amorphous InGaZnO4 generated with a cooling rate of 270 K/ps, O atom (neighbours Ga at 1.84 Å (which has 4 O), Ga at 1.91 Å (5 O), Zn at 2.02 Å (5 O)), defect-free, melt-quenched sample 5, broadened by 1 eV, energy scale aligned to the experimental peak of ZnO by r2SCAN with half a core hole (remark: not checked against measurements; a learned potential made the glass) -> O K-edge XANES peak height (absolute cross section, peak 1 of 3) 1.03 Mb, oxygen K-edge photoabsorption cross section at peak 2 of 3 0.87 Mb, peak absorption cross section σ_peak at the oxygen K edge (3rd peak out of 3) 0.65 Mb